Within HSE06 hybrid DFT, Tc on Hf's site in monoclinic HfO2 (space group P21/c) (charge +1, spin 1, about C1 symmetry, nucleus: O with 1 Tc at 2.13 Å, 3 Hf at 2.19 to 2.27 Å and 2 O at 2.42 to 2.44 Å, 2.13 Å from the atom with the most spin) is found to have a ¹⁷O HFC principal value A_ii (lowest in magnitude) of -0.25 MHz, a ¹⁷O A-tensor eigenvalue of intermediate magnitude of -2.46 MHz, a ¹⁷O A-tensor eigenvalue of largest magnitude of 8.95 MHz and a core spin-polarisation contribution to A_iso(¹⁷O) of -1.25 MHz.
Within HSE06 hybrid DFT, the C_Al–Y_Al pair in corundum (Al₂O₃) (charge 0, spin 1/2, about C1 symmetry, nucleus: O with 1 C at 1.38 Å and 3 Al at 1.95 to 2.18 Å, 1.38 Å from the atom with the most spin) is found to have a ¹⁷O HFC principal value A_ii (lowest in magnitude) of 0.75 MHz, a ¹⁷O A-tensor eigenvalue of intermediate magnitude of -1.90 MHz, a ¹⁷O A-tensor eigenvalue of largest magnitude of -40.8 MHz and a core spin-polarisation contribution to A_iso(¹⁷O) of 8.11 MHz.